Calculated properties

HISS gives Lu_Sn in cubic BaSnO3 (Pm-3m, cubic) (1 in 8) a theoretical largest E_g near the Fermi energy of 4.156 eV, a theoretical gap between the highest occupied and lowest unoccupied levels of 0.000 eV and a maximum local spin moment of 0.073 μ_B. Experiment gives undoped BaSnO3 (perovskite, Pm-3m) a band gap of 3.1 eV.